DFT results

According to r2SCAN, WRh5Pt2 (space group I4/mmm, #139) has an ε2^inter(0.5 eV) of 170, an ε2^inter(0.75 eV) of 125, an ε2^inter(1 eV) of 83, an ε2^inter(1.25 eV) of 70, an ε2^inter(1.5 eV) of 61 and an ε2^inter(2 eV) of 38.